Computed values

| crystal | symmetry | method | result |
|---|---|---|---|
| ZrPd8Bi2 | P-1, #2 | DFT (r2SCAN) | distance between nearest palladium atoms 2.77 Å; d_NN(Zr–Pd) 2.77 Å; d_NN(Pd–Bi) 2.80 Å |
| Cu3TaTe3Se | R3m, #160 | hybrid DFT (HSE06) | calculated min. direct gap 2.38 eV; calculated electronic band gap E_g with SOC included 1.61 eV; calculated smallest same-k valence-to-conduction gap with SOC 2.36 eV |
| RbPu2Cl7 | Cmmm, #65 | r²SCAN+U | d_NN(Pu–Cl) 2.72 Å; d_NN(Rb–Cl) 3.72 Å |
| Ba6Ru2ON6 | R-3, #148 | hybrid DFT (HSE06) | calculated E_g 0.72 eV |